Simulation summary

Task: estimate the GGA-PBE result for the (100) surface of lautite (CuAsS) (space group Pnma) (5.7 Å film).
Answer: CBM depth below vacuum 4.3 eV